Simulation summary

formula; symmetry; system; theory; remark; result; expt.
Ni3Sn4; C2/m; -2% biaxial strain in the (100) plane; PBEsol; -; calculated band gap 0.0 eV; unstrained Ni3Sn4 (C2/m): band gap = 0 eV (metallic, no gap)
Hf2ZrVN4; Pmm2; -; MACE-MPA-0 (machine-learned potential); -; "shear modulus (Hill average) 119.5 GPa; Young's modulus (Hill average) 309.0 GPa; Poisson's ratio (Hill average) 0.292; longitudinal speed of sound in a polycrystal 6.318 km/s; transverse speed of sound in a polycrystal 3.423 km/s; elastic Debye temperature 506.8 K"; -
SnHgSe2; Cm; -0.5% biaxial strain in the (001) plane; PBE+D3(BJ); -; "longest distance from Sn to its first shell of neighbours 2.730 Å; strain normal to the (001) plane 1.137 %"; -
HPZn2; P-6m2; at 6 GPa; CHGNet 0.3.0 (machine-learned potential); -; volume 15 Å³ per atom; -
ordered MoSe1.75Te0.25; Pm; +4.5% biaxial strain in the (001) plane, other dimensions held; r²SCAN+rVV10; -; hole mass (harmonic mean over directions) 0.762 m_e; -
defect chalcopyrite CdIn2Te4; -; -; LDA; -; calculated band gap 0.8 eV; band gap = 1.15 eV (indirect)
NbSi5TaW2; Cm; -; PBE; -; density of states within about 0.2 eV of the Fermi level 0.389 states/eV per atom; -
In2Te3; -; 2D form, +2% biaxial strain in its plane; PBE; -; calculated band gap 0.0 eV; -
ordered In0.5Ga0.5Sb; P3m1; -; SevenNet-l3i5 (machine-learned potential); -; "elastic constant C44 12.09 GPa; Poisson's ratio (Hill average) 0.317; Vickers hardness (empirical estimate) 2.178 GPa; longitudinal speed of sound in a polycrystal 3.172 km/s; transverse speed of sound in a polycrystal 1.642 km/s; elastic Debye temperature 170.2 K"; -
MoS2; -; 2D form, -2.4% biaxial strain in its plane; HSE06@PBE; -; calculated band gap 2.3 eV; -
ordered Ga0.75Al0.25P0.5As0.5; Cm; +1.5% uniaxial strain along [001]; PBE; -; volume 22 Å³ per atom; -
CNNbTi; Cm; -1.5% biaxial strain in the (001) plane; r²SCAN; -; volume 10 Å³ per atom; -
Ge3O8Pb5; Cm; -3% biaxial strain in the (010) plane, other dimensions held; HSE06@PBE; -; calculated band gap 1.7 eV; -
BiNb2O10Sb; Pm; -; PBE; doubtful; density of states within about 0.4 eV of the Fermi level 0.254 states/eV per atom; -
TiW; Pm-3m; -1.2% uniaxial strain along [111]; PBE; -; volume 16 Å³ per atom; -
AuLiS; Fddd; +3% biaxial strain in the (100) plane; HSE06@PBE; -; calculated smallest direct gap 2.113 eV; -